Computed values

| Formula | System | Functional | Remark | Result |
|---|---|---|---|---|
| gaseous MoCpCl(CO)3⁺ | doublet, cation of: tricarbonylchloro(cyclopentadienyl)molybdenum | ωB97X-D3(BJ) | - | minimum center–ligand bond length r(Mo–C) 2.041 Å; maximum centre-to-ligand Mo–C distance 2.365 Å; molybdenum–chlorine distance 2.370 Å; smallest carbon–molybdenum–carbon angle 86 °; maximum C–Mo–C valence angle 142 °; smallest angle between Mo–C and Mo–Cl bonds at the same Mo atom 76 ° |
| gas-phase oxidative addition Mo(CH2CHCH2)Cp(CO) + HCl → MoH(CH2CHCH2)CpCl(CO) | - | ωB97X-D3(BJ) | a species has a lower, rearranged form | r(Cl···H) in the product (cleaved bond) 2.54 Å; BO_Mayer(Cl–H) of the broken bond in the product 0.00; distance between the newly bonded Mo and Cl atoms in the product 2.45 Å; Mayer bond order (MBO) of the newly formed Mo–Cl bond in the product 0.94; distance between the newly bonded Mo and H atoms in the product 1.72 Å; Mayer bond order (MBO) of the newly formed Mo–H bond in the product 0.56 |